Crystal, Symmetry, System, Method, Remark, γ_surf [J/m^2]
(100)-oriented TiNi₂Si₂ surface, P4/nmm, 3.6 Å thick film, vdW-DF3-opt1, doubtful: it includes the strain energy of another functional's geometry, 2.03
(101̄1)-oriented Ti₃Nb₂Al₂ surface, R3̄m, 7.6 Å thick film, PBEsol, -, 2.34
(100)-oriented ordered In₀.₅Ga₀.₅S surface, P2₁/m, 12.7 Å thick film, HISS, doubtful: it includes the strain energy of another functional's geometry, 0.09
AuSnBi, F-43m, "(110) surface, 7.2 Å film", r2SCAN, -, 0.38
(110)-oriented Co₂PtNiAl₂ surface, P4mm, 7.9 Å thick film, PBEsol, -, 2.20
(100)-oriented Sr₂CdPAs surface, Cmc2₁, 8.7 Å thick film, PET-MAD-S 1.6+D3(BJ) (machine-learned potential), -, 1.13
(110)-oriented Pd₈ZnIn₂ surface, C2/m, 7.8 Å thick film, PBEsol, -, 1.71
(010)-oriented CsVCl₆ surface, C2/m, 17.2 Å thick film, HSE03, doubtful: it includes the strain energy of another functional's geometry, 0.03
(112̄0)-oriented ordered Ga₀.₆Al₀.₄P₀.₆Sb₀.₄ surface, R3m, 8.1 Å thick film, optPBE-vdW, doubtful: it includes the strain energy of another functional's geometry, 0.61
(010)-oriented In₂F₃ surface, C2/m, 8.6 Å thick film, PET-OMAD-S (machine-learned potential), -, 0.27
(001)-oriented TaPt₂ surface, Cmcm, 4.7 Å thick film, PBEsol, -, 2.01
Ti3In2, R-3m, "(10-11) surface, 3.9 Å film", r2SCAN, doubtful: it includes the strain energy of another functional's geometry, 1.43
(010)-oriented Sc₂HfNiCu₂Al₃ surface, Amm2, 6.0 Å thick film, HISS, doubtful: it includes the strain energy of another functional's geometry, 1.89
(101̄0)-oriented HfOsAs surface, P6̄2m, 22.5 Å thick film, optB88-vdW, doubtful: it includes the strain energy of another functional's geometry, 1.98
(110)-oriented LaYAgAl surface, P4mm, 7.6 Å thick film, rev-vdW-DF2, doubtful: it includes the strain energy of another functional's geometry, 1.12
Ni2GeSi, P21/m, "(001) surface, 5.7 Å film", PBEsol, -, 1.60
(110)-oriented MgCoAs surface, Pnma, 10.1 Å thick film, r2SCAN, doubtful, 1.26
(010)-oriented ordered TaNiGe₀.₅Si₀.₅ surface, Pmc2₁, 14.1 Å thick film, HSE06, doubtful: it includes the strain energy of another functional's geometry, 2.73
Hf2ZrNbN4, R-3m, "(11-20) surface, 6.3 Å film", LDA, doubtful: it includes the strain energy of another functional's geometry, 3.18
(010)-oriented ordered In₀.₈Ga₀.₂As₀.₈Sb₀.₂ surface, Cm, 6.5 Å thick film, r2SCAN+D3(BJ)-ATM, -, 0.66
(100)-oriented RbBaBr₃ surface, Pmmn, 9.8 Å thick film, MACE-MPA-0 (machine-learned potential), -, 0.22
(100)-oriented Mg₂AgGaS₄ surface, I4̄2m, 5.7 Å thick film, SevenNet-0 (machine-learned potential), -, 0.78
(101̄0)-oriented Zr₃RhPd₂Al₃ surface, P6̄2m, 6.2 Å thick film, HSE06, doubtful: it includes the strain energy of another functional's geometry, 2.04
(100)-oriented PdAuSn₆Sb₂ surface, C2, 17.4 Å thick film, PBEsol, "doubtful: the cells may differ in a second way, such as a distortion that only some of them made, so their differences needn't come from the stated change", 0.47